First-principles data

With r2SCAN+D3(BJ), we obtain for ZnSiN2 in R3m (-1.5% biaxial strain in the (10-10) plane) a strain energy per atom of 5.991 meV/atom and an average in-plane stress (σxx + σyy)/2 (tensile > 0) of -6.154 GPa.

Calculations on Pt5Au in No. 123 (-2.4% isotropic strain within the (001) plane) with optB88-vdW (remark: doubtful) yield a strain energy per atom of 11.46 meV/atom.

With r2SCAN, we obtain for anatase titanium dioxide (+0.8% [001] uniaxial strain) a strain energy per atom of 0.270 meV/atom and a uniaxial normal stress (compression negative) of 0.946 GPa.

Calculations on MgAl2TiO6 in No. 146 (-3.6% [0001] uniaxial strain) with PBEsol yield a strain energy per atom of 11.34 meV/atom and a uniaxial normal stress (compression negative) of -10.75 GPa.

With r2SCAN, we obtain for LaHfNbO6 in No. 163 (+1% equibiaxial strain in (0001), other strain components zero) a strain energy per atom of 3.673 meV/atom and an average in-plane stress (σxx + σyy)/2 (tensile > 0) of 4.022 GPa.

Calculations on ScAlO3 in P21/m (+3% biaxial strain in the (100) plane, other dimensions held) with r2SCAN (remark: doubtful: two programs disagree under PBEsol) yield a strain energy per atom of 23.81 meV/atom.

With r2SCAN, we obtain for chalcopyrite cadmium tin arsenide in No. 122 (+1% [110] uniaxial strain) a strain energy per atom of 0.596 meV/atom and a uniaxial normal stress (compression negative) of 0.673 GPa.

With SevenNet-l3i5 (machine-learned potential), we obtain for Sr2TaNbO7 in No. 8 (-3% isotropic strain within the (001) plane) a strain energy per atom of 8.692 meV/atom and an average in-plane stress (σxx + σyy)/2 (tensile > 0) of -2.627 GPa.

Calculations on r-boron nitride in No. 160 (+1.5% [11-20] uniaxial strain) with GFN1-xTB (tight binding) yield a strain energy per atom of 4.871 meV/atom and a uniaxial normal stress (compression negative) of 11.15 GPa.

With vdW-DF3-opt1, we obtain for zinc selenide (strained +5.4% in shear between [110] and [001]) a strain energy per atom of 8.027 meV/atom and a τ of 2.104 GPa.

With PET-OMat-S (machine-learned potential), we obtain for LiCdPTe4 in No. 82 (-2.4% [110] uniaxial strain, lateral dimensions fixed) a strain energy per atom of 1.406 meV/atom and a uniaxial normal stress (compression negative) of -0.525 GPa.

Calculations on Ba2LiAuAs2 in No. 187 (+2% equibiaxial strain in (10-10), other strain components zero) with HISS+SOC yield a strain energy per atom of 7.518 meV/atom and an average in-plane stress (σxx + σyy)/2 (tensile > 0) of 2.111 GPa.

Calculations on YSc3O8 in No. 8 (+1.6% isotropic strain within the (010) plane) with SevenNet-l3i5 (machine-learned potential) yield a strain energy per atom of 4.249 meV/atom and an average in-plane stress (σxx + σyy)/2 (tensile > 0) of 3.725 GPa.

Calculations on L21 TiCu2Al (+3% [110] uniaxial strain, lateral dimensions fixed) with EAM (force field) yield a strain energy per atom of 4.283 meV/atom and a uniaxial normal stress (compression negative) of 3.043 GPa.

With PET-OMat-S (machine-learned potential), we obtain for V3Zn6Al2Ga in No. 12 (-2.25% isotropic strain within the (001) plane) a strain energy per atom of 12.44 meV/atom and an average in-plane stress (σxx + σyy)/2 (tensile > 0) of -6.552 GPa.

With PET-MAD-S 1.6 (machine-learned potential), we obtain for tetragonal scheelite lutetium niobate (+1% isotropic strain within the (001) plane) a strain energy per atom of 2.492 meV/atom and an average in-plane stress (σxx + σyy)/2 (tensile > 0) of 3.300 GPa.

Calculations on HfO2 in Pca21 (+2.4% shear strain between [100] and [010]) with PBEsol yield a strain energy per atom of 2.659 meV/atom and a τ of 3.217 GPa.

With r2SCAN, we obtain for YSH in No. 194 (+2% isotropic strain within the (11-20) plane) a strain energy per atom of 7.724 meV/atom and an average in-plane stress (σxx + σyy)/2 (tensile > 0) of 3.919 GPa.

Calculations on GaB2P3 in No. 156 (+1.6% equibiaxial strain in (0001), other strain components zero) with r2SCAN yield a strain energy per atom of 6.860 meV/atom and an average in-plane stress (σxx + σyy)/2 (tensile > 0) of 4.737 GPa.

Calculations on VGaF6 in No. 148 (+1.5% isotropic strain within the (0001) plane) with SevenNet-l3i5 (machine-learned potential) yield a strain energy per atom of 0.755 meV/atom and an average in-plane stress (σxx + σyy)/2 (tensile > 0) of 0.618 GPa.

With rVV10, we obtain for Ga4Se3S in No. 186 (+1.2% isotropic strain within the (0001) plane) a strain energy per atom of 2.282 meV/atom and an average in-plane stress (σxx + σyy)/2 (tensile > 0) of 1.195 GPa.

Calculations on Mg2CdHgTe4 in No. 156 (-2% isotropic strain within the (0001) plane) with WC yield a strain energy per atom of 6.042 meV/atom and an average in-plane stress (σxx + σyy)/2 (tensile > 0) of -1.383 GPa.

Calculations on In4SbPBi2 in No. 82 (+2% isotropic strain within the (001) plane) with MACE-MPA-0 (machine-learned potential) yield a strain energy per atom of 3.380 meV/atom and an average in-plane stress (σxx + σyy)/2 (tensile > 0) of 0.777 GPa.

Calculations on Cd2HgSe3 in No. 9 (+0.75% isotropic strain within the (001) plane) with PBEsol yield a strain energy per atom of 0.753 meV/atom and an average in-plane stress (σxx + σyy)/2 (tensile > 0) of 0.595 GPa.